DFT results

Within DFT-PBEsol, Ba4SSe3 (P4/mmm) is found to have an ε(0) of 14.5. Within SOGGA11, MgPo (F-43m) is found to have an ε(0) of 8.1. Within DFT-r2SCAN, NaLi2Ac3Sb3H3 (R3) is found to have an ε(0) of 22.7. Ba3SrTa2O9 (P63/m) was studied in DFT-r2SCAN, where its ε(0) equals 19.6. Within DFT-PBEsol, SrPbSn2O6 (R3) (uniaxially strained by +0.8% along [0001]) is found to have an ε(0) of 14.8. Within DFT-r2SCAN, Sc2PbTiO6 (R3) (biaxially strained by +3.6% in the (0001) plane, cell otherwise fixed) is found to have an ε(0) of 45.2. Within DFT-PBEsol, PbZrO3 (P21/m) is found to have an ε(0) of 31.4. In the lab, PbZrO3 (Pbam) shows a static permittivity of 200. CaMg2H6 (P4/mmm) (+2.4% isotropic strain within the (110) plane) was studied in DFT-PBEsol, where its ε(0) equals 14.6.